First-principles data

compound, space group, method, Frohlich mass (hole) [m_e], Frohlich mass (electron) [m_e]
RaGaSiH, P3m1, r2SCAN meta-GGA, 0.81, 0.51